Formula & Space group & System & Functional & Remark & Result \\
\hline
La2AlCr2N5 & P-1 & - & r²SCAN & - & ΔE$_f$ -1.16 eV per atom \\
Ti$_2$V$_{10}$Ga$_3$Sb & Pmmm, No. 47 & - & r²SCAN & - & ΔE$_f$ -0.26 eV per atom \\
Be$_3$WMo$_2$N$_6$ & Cm, No. 8 & - & r²SCAN & - & theoretical band gap 1.17 eV \\
K$_2$TeSe$_3$ & P2$_1$/c, No. 14 & - & r2SCAN+rVV10 & - & volume 34.6 Å³ per atom \\
ZnGaAsS & R3m, No. 160 & - & HSE06 & - & theoretical minimum direct band gap 1.84 eV; crystallographic density D$_x$ 4.66 g cm⁻³; signed distance to the hull of all other phases (positive above) 39 meV per atom \\
Th2SnO2 & I4/mmm & - & r²SCAN & - & volume 20.8 Å³ per atom \\
NiSbO(PO$_4$) & P2$_1$/c, No. 14 & - & r2SCAN+U+rVV10 & - & ΔE$_f$ -1.90 eV per atom \\
LiAg$_2$VO$_4$ & P2/c, No. 13 & - & r²SCAN & - & volume 13.6 Å³ per atom \\
Mo$_5$O$_{12}$ & Pbcn, No. 60 & - & r2SCAN+U & - & net magnetization 0.00 μB/atom \\
Ti$_4$GaB$_7$ & Cmcm, No. 63 & (010) surface & r²SCAN & - & work function Φ 3.68 eV \\
InGaS$_3$ & Pnnm, No. 58 & - & the Wannier-Mott model (on r2SCAN's masses and permittivity) & by the Wannier-Mott model & theoretical excitonic binding energy entering the optical bandgap 0.08 eV \\
Ag$_2$S$_2$O$_5$ & P2$_1$/m, No. 11 & - & r2SCAN+rVV10 & - & volume 14.2 Å³ per atom \\
ZnSnO & P3m1, No. 156 & - & r2SCAN+rVV10 & - & net magnetization 0.00 μB/atom \\
Zr$_3$TiOs$_3$Si$_2$ & P-62m, No. 189 & - & r²SCAN & - & volume 16.6 Å³ per atom \\
Bi$_7$CoAl$_4$O$_{18}$ & P1, No. 1 & - & r2SCAN+rVV10 & - & ΔE$_f$ -1.95 eV per atom \\
CaMn$_4$Al$_6$Si$_2$ & Immm, No. 71 & - & r²SCAN & - & volume 15.0 Å³ per atom \\
YTh$_2$O$_2$Se$_3$ & I4/mmm, No. 139 & - & r²SCAN & - & volume 21.9 Å³ per atom \\
Fe3GaGe2 & P6/mmm & - & r²SCAN & - & net magnetization 0.00 μB/atom \\
Hf$_3$TiN$_5$ & Cmcm, No. 63 & - & r²SCAN & - & crystallographic density D$_x$ 10.43 g cm⁻³; signed distance to the hull of all other phases (positive above) 133 meV per atom; cohesive energy per atom 7.06 eV per atom; density of states at the Fermi level 0.17 per eV per atom \\
Nb$_4$GaC$_3$ & P6$_3$/mmc, No. 194 & (10-12) surface & r²SCAN & - & surface energy σ 2.41 J/m^2 \\
SrTi3O4 & Ccc2 & - & r2SCAN+U & - & site magnetic moment (max.) 0.87 μ_B; spontaneous magnetization 0.00 T; FM stabilisation energy against the most favourable competing order -63 meV per magnetic atom \\
CoPd5Pb2Bi2Se4 & C2 & - & PBEsol & - & modulus of rigidity (G) 13 GPa; Young's modulus 36 GPa \\
CoRh$_3$Bi$_8$ & P1, No. 1 & - & r2SCAN+rVV10 & - & crystallographic density D$_x$ 11.79 g cm⁻³; signed distance to the hull of all other phases (positive above) 52 meV per atom; cohesive energy per atom 3.69 eV per atom; density of states at the Fermi level 0.20 per eV per atom \\
FeNiAs & P4/nmm, No. 129 & - & PBEsol & the magnetic order is undecided & site magnetic moment (max.) 1.40 μ_B; spontaneous magnetization 0.00 T; modulus of the electron spin polarization P(E$_F$) 0.00 %; FM stabilisation energy against the most favourable competing order -1 meV per magnetic atom \\